First-principles data

With PBE, we obtain for a Cu_{Co} center (6-fold site) in Zr4Co7Si6 (#229) (1-in-14 replacement) (remark: doubtful) an electronic density of states near the Fermi level (within about 0.4 eV) of 0.477 states/eV per atom.

Calculations on the (100) facet of Sc5AlN6 (#12) (slab thickness = 9.4 Å) with SevenNet-0 (machine-learned potential) yield a surface energy of 2.2 J m-2.

With HSE06@PBE, we obtain for the (010) facet of ordered Ga0.4Al0.6P (#8) (slab thickness = 3.9 Å) a calculated min. direct gap of 3.072 eV.

Calculations on the (11-20) facet of ordered Ga0.4Al0.6As (#8) (slab thickness = 6.0 Å) with LDA yield a calculated band gap of 0.4 eV.

Experimentally, bulk Ni2Si (Pnma) has a band gap of 0 eV (metallic, no gap). With PBE, we obtain for the (100) facet of delta-Ni2Si (slab thickness = 4.9 Å) a calculated band gap of 0.0 eV.

With HSE06@PBE, we obtain for the (110) facet of rocksalt LiCl (#225) (slab thickness = 20.0 Å) an ionization energy of 7.8 eV.

When SnO2 (P42/mnm) is measured, the electron affinity is 4.8 eV. With r2SCAN, we obtain for the (0001) facet of SnO2 (#152) (slab thickness = 8.5 Å) an electron affinity χ of 5.3 eV.

In experiments on TaN (phase not stated), the work function is 4.3 eV (film, approximate, gate metal). Calculations on the (11-20) facet of theta-TaN (slab thickness = 5.9 Å) with PBEsol yield a vacuum work function of 4.4 eV.